First-principles data

| Formula | Space group | Functional | Remark | Lowest q = 0 optical phonon frequency ν_opt (minus sign if imaginary) [cm⁻¹] |
|---|---|---|---|---|
| Ti₂SiGe | No. 12 | GGA-PBEsol | - | 80.58 |
| W₂NbSi₆ | No. 12 | GGA-PBE | - | 152.0 |
| Co₅Fe₂ | No. 12 | EAM (force field) | - | 129.7 |
| Sr2HfTiO6 | I4/m | GGA-PBEsol | doubtful | -29.79 |
| Ni₂Fe₃ | No. 12 | EAM (force field) | - | 149.6 |
| Hf2TiSnS8 | P2/m | PET-OMAD-S+D3(BJ) (machine-learned potential) | - | 52.23 |
| Zn₄CdS₄Te | No. 160 | Stillinger-Weber (force field) | - | 45.01 |
| In2GaAl2P5 | Cm | GGA-PBE | - | 62.20 |
| Zn₅SSe₄ | No. 119 | PET-MAD-S 1.6 (machine-learned potential) | - | 55.52 |
| WPBr | R3m | PBE+D3(BJ) | - | 153.4 |
| NiPdGe₂ | No. 31 | PET-OMat-S (machine-learned potential) | - | 82.49 |
| GeSi₃C₃Sn | No. 156 | LDA | - | 60.39 |
| Cd₂AsBr | No. 160 | PBE+D3(BJ) | - | 29.16 |
| Ga₂AlAs₃ | No. 36 | GGA-PBEsol | - | 56.77 |
| CuCo | No. 164 | MEAM (force field) | - | 88.83 |
| Mn2CoAu | P4/mmm | GGA-PBEsol | not the ground state | 123.2 |
| WMo₃Si₈ | No. 71 | PET-OMAD-S (machine-learned potential) | - | 179.4 |
| Pb₂SSe | No. 156 | MACE-MPA-0 (machine-learned potential) | - | 36.64 |
| Al₂Ga₂N₃P | No. 156 | GGA-PBE | - | 76.78 |
| Zn₂Mg₃O₅ | No. 12 | GGA-PBE | - | 120.6 |
| In₂TeSe | No. 186 | SevenNet-l3i5+D3(BJ) (machine-learned potential) | - | 16.08 |
| Li2ZrMoO6 | R-3 | MACE-MPA-0 (machine-learned potential) | - | 24.37 |
| W₂S₃Te | No. 31 | PET-OMAD-S+D3(BJ) (machine-learned potential) | - | 30.62 |
| Hf₃SeS₅ | No. 157 | PBE+D3(BJ) | - | 56.71 |